DFT results

When FeInMn2PdRh3 (No. 31) is calculated with r2SCAN, the volume is 15 Å3/atom.

When LaYV2O6 (P21/m) is calculated with r2SCAN, the volume is 12 Å3/atom.

When BeGa2N4Si (No. 33) is calculated with r2SCAN, the volume is 10 Å3/atom.

When tantalum nickel telluride (TaNi5Te2) (No. 139) is calculated with r²SCAN+rVV10, the volume is 16 Å3/atom.

When tungsten molybdenum sulfide (W2MoS6) (No. 63) is calculated with r²SCAN+D4, the volume is 18 Å3/atom.

When Tl2GeO3 (P21/c) is calculated with r2SCAN, the volume is 19 Å3/atom.

We ran r²SCAN+rVV10 on TiSeS (P21/m) and found that its volume is 21 Å3/atom.

When lead zinc tin oxide (PbZn4SnO4) (No. 1) is calculated with r²SCAN+rVV10, the volume is 16 Å3/atom.